Computed values

Crystal; Symmetry; Theory; Formation energy [eV per atom]; experiment
Ti3O5; C2/m; r²SCAN+U; -3.19; formation enthalpy = -2458 kJ/mol, or -3.184 eV/atom (monoclinic)
NiMg3; P42/mnm; revTPSS; -0.02; -